formula	space group	case	functional	remark	isotropic ⁷³Ge hyperfine constant [MHz]	b(⁷³Ge) (hyperfine tensor with A∥ = a + 2b) [MHz]
α-quartz GeO₂	-	Va_Ge–Va_O, charge +1, spin 1/2, about C1 symmetry, nucleus: Ge with 4 O at 1.70 to 1.92 Å, part of the defect, 4.25 Å from the atom with the most spin	HSE06	the isotropic part lacks core polarization	0.03	-0.03
α-Ge	-	Cu_Ge, at the measured lattice, charge 0, spin 1/2, about Cs symmetry, nucleus: Ge with 4 Ge at 2.44 to 2.45 Å, 3.96 Å from the atom with the most spin, mean of 2 alike	HSE06	probably depends on the cell's size; sensitive to the k-mesh; the isotropic part lacks core polarization	-3.40	-1.09
beta-Ga₂O₃	C2/m	C_O–Ge_Ga, charge 0, spin 1/2, on the Ga site with 4 O at a mean 1.84 Å and the O site with 3 Ga at a mean 1.87 Å, about C1 symmetry, nucleus: Ge with 3 O at 1.79 to 1.81 Å and 1 C at 1.83 Å, part of the defect, 1.83 Å from the atom with the most spin	HSE06	the isotropic part lacks core polarization	29.6	-1.36
hexagonal La₂O₃	-	Ge_La–Ge_La, charge -1, spin 1/2, about C1 symmetry, nucleus: Ge with 3 O at 1.78 to 1.82 Å, part of the defect and with the most spin	r²SCAN on HSE06 geometries	this charge is never the stable one; the isotropic part lacks core polarization	-502	-18.9